Computed values

Calculations on Co3NiCu8 in P-3m1, trigonal with PBEsol yield an elastic constant C13 of 105.0 GPa, an elastic constant C33 of 329.2 GPa, an elastic constant C44 of 62.71 GPa, a highest zone-centre vibration of the computed cell of 283.0 cm⁻¹, a largest spin moment on one atom of 1.500 μB and an energy of mixing from NiCu2 and CoCu2 in the P-3m1 structure of 7.910 meV/atom. With HSE06, we obtain for RbAuF6 in R-3m, rhombohedral an elastic constant C13 of 6.41 GPa, an elastic constant C33 of 26.82 GPa, an elastic constant C44 of 4.18 GPa, a Poisson's ratio (Hill average) of 0.312, a longitudinal speed of sound in a polycrystal of 2.091 km/s and a transverse speed of sound in a polycrystal of 1.094 km/s. Calculations on Cd3ZnSeTe3 in R3m, rhombohedral with PBEsol yield an elastic constant C13 of 30.62 GPa, an elastic constant C33 of 78.51 GPa, an elastic constant C44 of 13.54 GPa, a Poisson's ratio (Hill average) of 0.342, a longitudinal speed of sound in a polycrystal of 3.390 km/s and a transverse speed of sound in a polycrystal of 1.662 km/s. With HSE06, we obtain for LaEuPo2 in P4/mmm an elastic constant C13 of 9.58 GPa, an elastic constant C33 of 105.8 GPa, an elastic constant C44 of 12.99 GPa, a largest spin moment on one atom of 6.996 μB, a Poisson's ratio (Hill average) of 0.274 and a longitudinal speed of sound in a polycrystal of 3.008 km/s. Calculations on RbNaZn2As2 in P-3m1, trigonal with PBEsol yield an elastic constant C13 of 11.43 GPa, an elastic constant C33 of 36.93 GPa, an elastic constant C44 of 15.72 GPa, a Poisson's ratio (Hill average) of 0.220, a longitudinal speed of sound in a polycrystal of 3.959 km/s and a transverse speed of sound in a polycrystal of 2.372 km/s. Calculations on CsLi2TeCl in I4mm with PBEsol yield an elastic constant C13 of 8.06 GPa, an elastic constant C33 of 19.22 GPa, an elastic constant C44 of 2.91 GPa, a Poisson's ratio (Hill average) of 0.289, a longitudinal speed of sound in a polycrystal of 2.515 km/s and a transverse speed of sound in a polycrystal of 1.369 km/s. With PBEsol, we obtain for Y2MgAl in P4/mmm, tetragonal an elastic constant C13 of 46.33 GPa, an elastic constant C33 of 70.17 GPa, an elastic constant C44 of 58.85 GPa, a Drude plasma energy (mean over directions) of 2.908 eV, a Drude plasma energy (in the basal plane) of 2.864 eV and a Drude plasma energy (along c) of 2.995 eV. Calculations on InAl4P5 in I-4m2 with HSE06 yield an elastic constant C13 of 64.72 GPa, an elastic constant C33 of 128.2 GPa, an elastic constant C44 of 60.56 GPa, a Poisson's ratio (Hill average) of 0.269, a Vickers hardness (empirical estimate) of 7.128 GPa and a longitudinal speed of sound in a polycrystal of 7.146 km/s.